DFT results

Compound; System; Method; Remark; Hydrogen/deuterium rate ratio of the forward reaction at 125 °C; Hydrogen/deuterium rate ratio of the forward reaction at 400 °C; Kinetic isotope effect on the reverse rate constant, kH/kD, at 125 °C; Kinetic isotope effect on the reverse rate constant, kH/kD, at 400 °C
an O vacancy near the interface of HfO2/SiO2 on Si(001) (model 2); 2.6 Å into the amorphous SiO2 from interface 1, the upper (001) face of Si against SiO2, total charge 0, reaction: Si-Si + H2O → Si-OH + H-Si; r²SCAN + harmonic transition-state theory; "one path at one site in one model; may include a change elsewhere in the stack; only H's modes are counted, with one too many at the saddle; no tunnelling; not checked against measurements"; 1.1; 1.1; 0.6; 0.8
Si•(Si₂Ge) dangling bond near the SiO₂/Si₀.₅Ge₀.₅(001) interface with the Si₀.₅Ge₀.₅ held to the Si in-plane lattice; 0.8 Å into the Si0.5Ge0.5 from interface 2, total charge 0, reaction: Si-H + H′2 → Si-H′ + HH′; r²SCAN + harmonic transition-state theory; "one path at one site in one model; only H's modes are counted; no tunnelling; the same calculation in HSE06 missed its lab check"; 2.5; 2.2; 2.8; 2.3